crystal	symmetry	theory	remark	maximum zone-center phonon frequency (no LO-TO splitting) [cm-1]
Sc₂Bi₂Sb₂S₉	Cm, no. 8	PET-OMAD-S+D3(BJ) (machine-learned potential)	without LO-TO splitting	327
IrCu₆	C2/m, no. 12	MACE-MPA-0 (machine-learned potential)	without LO-TO splitting	218